First-principles data

| formula | case | method | remark | quadrupole coupling C_Q of ¹⁷O [MHz] |
|---|---|---|---|---|
| amorphous InGaZnO4 quenched at 3 K/ps | O atom (bonded to 3 In and 1 Ga; to 3 In without the defect; 2.74 Å from the defect) at interstitial H (charge -1; as H on metal; nearest metals Zn at 1.6 Å, In at 1.8 Å, In at 3.4 Å, In at 3.4 Å and Zn at 3.4 Å) | LAK on r2SCAN geometries | such values missed their lab check; a learned potential made the glass; usually not the lowest form at this charge; includes a lasting rearrangement of the glass | 2.22 |